Within r2SCAN, Ge substituting for Pd in MoSi2-type Ti2Pd (1 in 9) is found to have a density of states N(E) averaged over approximately EF ± 0.4 eV of 0.739 states/eV per atom.

Within rVV10, a neutral Se vacancy (site 3 of 4) in Hf2TaSe4Te2 [P3m1] (36-atom cell) is found to have a density of states N(E) averaged over approximately EF ± 0.4 eV of 0.444 states/eV per atom.

Within r2SCAN, a neutral O monovacancy in monoclinic Au1 O1 [C2/c, monoclinic] (32-atom cell) is found to have a density of states N(E) averaged over approximately EF ± 0.4 eV of 0.173 states/eV per atom.

A neutral Ag-on-Pd antisite (site 4 of 4) in Pt2Pd9Ag [P4/mmm] (24-atom cell) was studied in r2SCAN, where its density of states N(E) averaged over approximately EF ± 0.4 eV equals 1.369 states/eV per atom.

Within PBEsol, rhombohedral C1 N1 Ta1 Ti1 [R3m, rhombohedral] is found to have a density of states N(E) averaged over approximately EF ± 0.4 eV of 0.327 states/eV per atom.

Within HISS, HfIrRh2 [P4/mmm] is found to have a density of states N(E) averaged over approximately EF ± 0.4 eV of 0.475 states/eV per atom.

N substituting for C (site 3 of 4) in Si2C [Cm] (8.33% N) was studied in LDA, where its density of states N(E) averaged over approximately EF ± 0.4 eV equals 0.143 states/eV per atom.

Within GFN1-xTB (tight binding), H substituting for O in anti-CdI2-type Ti2O (1 in 9) is found to have a density of states N(E) averaged over approximately EF ± 0.4 eV of 2.642 states/eV per atom.